DFT results

formula  symmetry  case  functional  remark  total-energy difference E − E_R3m [meV atom⁻¹]
4H-SiC  P63mc  started as P63mc  WC  doubtful: it includes the strain energy of another functional's geometry  -0.36